* CsRb2KSb2O5 (Cm): r²SCAN shifted to the HSE06 gap E_onset (direct absorption, α = 1/μm) 3.94 eV, calculated absorption onset energy minus bandgap 0.03 eV, E_onset (direct absorption, α = 10/μm) 4.16 eV, 589 nm absorption coefficient due to k-conserving transitions 0.00 per μm, ideal solar conversion efficiency of a 0.5 micron thick PV cell without phonon-assisted absorption 0.1 %
* FeV5O12 (P1): r²SCAN+U stiffness coefficient c44 26.7 GPa, stiffness coefficient c55 34.8 GPa, stiffness coefficient c66 34.8 GPa, stiffness coefficient c14 1.2 GPa, stiffness coefficient c15 -0.2 GPa, stiffness coefficient c16 -0.7 GPa
* Y7CoI12 (R-3): r²SCAN+rVV10 B/G 1.50, longitudinal wave speed c_L 2.86 km s⁻¹, transverse speed of sound 1.70 km s⁻¹, average acoustic velocity 1.88 km s⁻¹, Debye characteristic temperature 169 K, κ_L,min 0.32 W m⁻¹ K⁻¹
* ScMnPd2 (P4/mmm): r²SCAN imaginary dielectric function ε_2 (interband only) at 0.5 eV 32, imaginary dielectric function ε_2 (interband only) at 0.75 eV 22, imaginary dielectric function ε_2 (interband only) at 1 eV 28, imaginary dielectric function ε_2 (interband only) at 1.25 eV 25, imaginary dielectric function ε_2 (interband only) at 1.5 eV 18, imaginary dielectric function ε_2 (interband only) at 2 eV 14
* Ca2Ni3RuP4 (P-4m2): r²SCAN calculated band gap 0.0 eV
* SrCoTeO6 (C2): r²SCAN+U stiffness coefficient c46 -18.4 GPa
* Sc3Ru2Rh (P4/mmm): r²SCAN average interband ε₂ between 800 and 2500 nm 16
* Rb2Zn(SeO4)2·6H2O (P21/c): r²SCAN E_f -1.2 eV atom⁻¹
* SiBiP (Pc): r²SCAN+rVV10 V_zz at the Si nucleus -0.52 ×10²¹ V/m², (V_xx − V_yy)/V_zz at the Si site 0.63, V_zz at the Bi nucleus -30.3 ×10²¹ V/m², (V_xx − V_yy)/V_zz at the Bi site 0.08, Bi quadrupolar coupling magnitude 309 MHz, max. NQR freq. (Bi) 51.4 MHz
* CaRh2Ga3 (Cmcm): r²SCAN ⟨q_Bader⟩(Ca) 1.41 e, ⟨q_Bader⟩(Rh) -0.91 e, ⟨q_Bader⟩(Ga) 0.14 e
* Ca3CuAl3 (C2/m): r²SCAN CIELAB lightness L* 83, CIE 1976 a* coordinate 0.00, b* 6, chroma in the CIE L*a*b* colour space 6
* As2Te2Se (R-3m): HSE calculated lowest direct bandgap 0.90 eV, calculated fundamental gap including spin–orbit effects 0.63 eV, calculated smallest direct gap including spin–orbit coupling (SOC) 0.67 eV [experiment: As2Te2Se (amorphous): optical gap = 1.2 eV (absorption gap extrapolated to 0 K)]